First-principles data

Crystal & Symmetry & Theory & Remark & Electron band mass [m_0] \\
\hline
CsLaSeTe & R3m, rhombohedral & DFT-r2SCAN & - & 0.58 \\
SrAs2Se2S2 & P1 & MS-PBEl & - & 0.40 \\
MoSeTe & Pm & vdW-DF3-opt1 & doubtful & 0.65 \\
RbAgZnS$_{2}$ & C2/c, monoclinic & DFT-r2SCAN & - & 0.22 \\
Al$_{7}$P$_{5}$As$_{2}$ & R3m, rhombohedral & DFT-PBEsol & - & 0.32 \\
BaCa$_{3}$H$_{4}$N$_{4}$ & I4mm, tetragonal & TASK & - & 0.40 \\
LaScO$_{2}$Te & I4mm, tetragonal & DFT-HSE06 & - & 1.39 \\
K$_{3}$ScBr$_{6}$ & C2/m, monoclinic & DFT-PBEsol & doubtful & 2.61 \\
MgCuAgSiSe4 & I-4 & r2SCAN+SOC & - & 0.16 \\
Cd$_{5}$S$_{2}$Se$_{2}$Te & I-4m2, tetragonal & DFT-HSE06 & - & 0.12 \\
CaSnN2 & I-42d, no. 122 & PBEsol+D3(BJ) & - & 0.23 \\
Be2Si2P3Sb & C2 & PBEsol+D3(BJ) & - & 0.27 \\
YSbS$_{3}$ & P2$_{1}$/m, monoclinic & AK13 & - & 0.77 \\
TlSbF$_{6}$ (thallium hexafluoroantimonate) & C2/m, monoclinic & rMGGAC & doubtful & 0.78 \\
Li$_{4}$H$_{2}$O$_{2}$BrCl & Pm, monoclinic & DFT-PBEsol & - & 0.47 \\
MgCdHgS$_{3}$ & P3m1, trigonal & DFT-PBEsol & - & 0.10 \\
NaBaBi & P4/nmm, tetragonal & DFT-r2SCAN & - & 0.31 \\
Ga$_{3}$SeS$_{2}$ & P-1, triclinic & r2SCAN+D3(BJ) & doubtful & 0.19 \\
CsCaCO$_{3}$F & P-6m2, hexagonal & DFT-PBEsol & - & 0.51 \\
PbHg$_{2}$ZnS$_{4}$ & R3m, rhombohedral & DFT-r2SCAN & - & 0.16 \\
SrCd3S4 & P4/mmm & r2SCAN+D3(BJ) & - & 0.22 \\
BaRaZrSnO6 & F-43m & DFT-PBEsol & - & 0.46 \\
MgAl$_{2}$ZrO$_{6}$ & P-3m1, trigonal & TM & doubtful & 3.67 \\
NaInZrSe3 & P21/m & optB88-vdW & - & 0.88 \\
SrGaAlSe4 & P4/nbm, no. 125 & DFT-PBEsol & - & 0.30 \\
BeCd$_{3}$SeTe$_{3}$ & Cm, monoclinic & DFT-r2SCAN & - & 0.14 \\
Cd$_{5}$SeTe$_{4}$ & R3m, rhombohedral & DFT-r2SCAN & - & 0.10 \\
K2SeSO8 & P1, no. 1 & DFT-r2SCAN & - & 2.59 \\
Ba$_{2}$YAsO$_{6}$ & Fm-3m, cubic & SOGGA & - & 0.52 \\
CdIn$_{2}$SiAsP$_{3}$ & Cm, monoclinic & DFT-r2SCAN & - & 0.11 \\
BiSb$_{3}$S$_{4}$Br$_{4}$ & P1, triclinic & HSE06+D3(BJ) & - & 0.29 \\
KLi$_{2}$Sb & Amm2, orthorhombic & DFT-r2SCAN & - & 0.25 \\